DFT results

Formula  Symmetry  System  measured  Method  Remark  Result
PbHg₂SnS₄  Pmmm, No. 47  -  -  hybrid DFT (HSE06)  -  density of states within about 0.2 eV of the Fermi level 0.146 states/eV per atom
Hf3Co2Li3  P-62m  -  -  AM05  doubtful: it includes the strain energy of another functional's geometry  energy of formation 0.00 eV/atom
Au₂InO₄  I4₁/a, No. 88  -  -  MACE-MPA-0 (machine-learned potential)  -  volume 12.9 Å³/atom
HfSi₅N₈  I4̄, No. 82  +3% biaxial strain in the (001) plane  -  GW (G₀W₀@HSE06)  -  calculated smallest direct gap 5.004 eV
Ir4Pt5  I4/mmm  on the lattice of Co4Pt5  -  DFT (r2SCAN)  -  density of states within about 0.2 eV of the Fermi level 1.200 states/eV per atom
stannite Cu₂HgSnTe₄  -  +2.4% uniaxial strain along [001], other dimensions held  -  PET-OMat-S (machine-learned potential)  -  energy relative to the unstrained cell 2.999 meV/atom; uniaxial stress, positive in tension 1.302 GPa
Li₂HfBr₆  P3̄1m, No. 162  -  -  rev-vdW-DF2  -  elastic constant C13 4.54 GPa; elastic constant C33 24.42 GPa; elastic constant C44 5.11 GPa; Poisson's ratio (Hill average) 0.247
SiBr₃At  Pmn2₁, No. 31  -  -  rev-vdW-DF2  -  hole mass (harmonic mean over directions) 1.271 m_e
V₅MoC₄  P4/m, No. 83  -  -  DFT-PBEsol  -  volume 9.4 Å³/atom
Nb₂WGe₂  P4/mbm, No. 127  -  -  PET-OMat-S (machine-learned potential)  -  elastic constant C44 104.3 GPa; Poisson's ratio (Hill average) 0.307; longitudinal speed of sound in a polycrystal 5.349 km/s; transverse speed of sound in a polycrystal 2.822 km/s; elastic Debye temperature 369.0 K
Ni₇AuSn₈  P3̄m1, No. 164  -  -  DFT-PBEsol  -  density of states within about 0.4 eV of the Fermi level 0.475 states/eV per atom; shear modulus (Hill average) 50.59 GPa; Young's modulus (Hill average) 133.6 GPa; elastic constant C11 170.5 GPa; elastic constant C12 109.1 GPa; elastic constant C13 86.46 GPa
Y₃ScO₆  R3, No. 146  +1.6% uniaxial strain along [0001]  -  DFT-PBEsol  -  energy relative to the unstrained cell 1.523 meV/atom; uniaxial stress, positive in tension 2.273 GPa
K₂MnGeF₆  R3̄, No. 148  spins parallel  -  DFT (LDA)  -  net moment 0.50 μB/atom
Hg2Ge2PAs3  P1  C2 order with 50% unlike pairs  -  SevenNet-l3i5 (machine-learned potential)  -  volume 25.8 Å³/atom
orthorhombic WP  -  +3.6% shear strain between [001] and [100]  -  PET-OMat-S (machine-learned potential)  -  energy relative to the unstrained cell 8.700 meV/atom; shear stress 5.235 GPa
LaLuO3  P3m1  -  LaLuO3 (perovskite, Pnma): optical gap 5.6 eV  DFT (r2SCAN)  -  calculated smallest direct gap 4.845 eV